Computed values

| Crystal | Space group | Case | Theory | Remark | Result |
|---|---|---|---|---|---|
| rhombohedral Ag6Cu | R-3m | - | WC | doubtful: it includes the strain energy of another functional's geometry | formation enthalpy 0.05 eV atom⁻¹ |
| orthorhombic Cd2Sn2As3P | Fmm2 | - | MS-PBEl | - | V/N 28.0 Å3/atom |
| tetragonal Y2ZrP3 | I4/mmm | (100) face, thickness t = 7.7 Å | DFT (PBEsol) | - | surface formation energy 1.59 J/m² |
| In2Te | Cmcm | (100) surface, 8.7 Å film | DFT (PBEsol) | - | surface formation energy 0.34 J/m² |
| orthorhombic PtGeS | Pca2_1 | (100) face, thickness t = 11.7 Å | r2SCAN meta-GGA | - | ionization potential 5.09 eV |
| orthorhombic La5Si2Sb | Fmmm | Sb(Si)× (site 2 of 2), supercell size: 32 atoms | r2SCAN meta-GGA | doubtful: the cells may differ in a second way, such as a distortion that only some of them made, so their differences needn't come from the stated change | average nearest-neighbor outward relaxation at the defect site 0.069 Å; largest displacement magnitude among host-lattice atoms 0.298 Å |
| rhombohedral CrAlF6 | R-3 | V(Al)×, vs. pure elements, 32 atoms/cell | r2SCAN meta-GGA | doubtful | formation energy E_f 12.93 eV |
| monoclinic Sr6GeN2 | C2/m | - | HSEsol | - | N(E) within ~0.2 eV of E_F 0.422 states/eV per atom |
| ScCl | R-3m | sheet, 1 layer | rVV10 | - | vacuum work function 4.70 eV |
| WInO4 | P21/c | - | r2SCAN meta-GGA | - | N(E) within ~0.4 eV of E_F 0.398 states/eV per atom |
| orthorhombic InGaAsSb | P222_1 | (110) face, thickness t = 4.3 Å | HSE12+SOC | - | electron affinity 3.51 eV |
| tetragonal Fr2LuAgBr6 | I4/mmm | S(Br), site fraction 1/18 | r2SCAN meta-GGA | - | substitution energy 2.62 eV |